With HISS, we obtain for a (11-20) film of IrRhZn4Si2 (about 8 Å thick, with Ru for the outermost Ir) a calculated band gap of 0.00 eV.
Calculations on the (10-10) facet of hexagonal Co3Ni [P6_3/mmc] (8.5-Å-thick slab) with LDA yield a calculated band gap of 0.00 eV.
With HSE06, we obtain for Ga3PAs2 [C2] a calculated band gap of 1.83 eV.
Calculations on the (010) surface of KBa2BiO5 [Immm] (12.9 Å film) with r²SCAN yield a calculated band gap of 1.36 eV.
With HSE12s, we obtain for monoclinic Ti3RhCo5Ir3 [P2/m] a calculated band gap of 0.00 eV.
With BLYP, we obtain for a (101) film of CaY4Pt5 (~10 Å thick ({510} of the parent cubic lattice), outermost Pt replaced by Au) a calculated band gap of 0.00 eV.
With optB88-vdW, we obtain for the (100) surface of Pd7CuAs2 [I4/mmm] (4.0 Å film) a calculated band gap of 0.00 eV.
With HSE12s, we obtain for the (100) facet of monoclinic InPS2Se2 [C2] (5.9-Å-thick slab) a calculated band gap of 1.86 eV.